* a-HfO2 (6.7 OH/nm²), reaction O-[C3H9Si]* + HfCp(OMe)3 → O-Hf(C5H5)(OMe)2* + [C3H9Si]OMe (HfCp(OMe)3 = (cyclopentadienyl)trimethoxohafnium) at a full inhibitor layer of (dimethylamino)trimethylsilane (bound by SiMe3(NMe2) + H* → SiC3H9* + C2H7N; 2.5 per nm²), 1.19 nm² cell: optB88-vdW//r2SCAN+rVV10 (remark: not checked against measurements; one patch of a glass that a learned potential made) energy change of reaction from isolated reactants to adsorbed products -0.27 eV
* bare TiN(100), (cyclopentadienyl)tris(dimethylamido)zirconium adsorbed, 1.16 nm² cell, gas at 10 Pa: transition-state theory on rev-vdW-DF2//r2SCAN+rVV10 (remark: not checked against measurements; crowded by its periodic images) log₁₀ of the equilibrium fractional surface coverage of the undissociated molecule at 250 °C, reactions excluded -1.7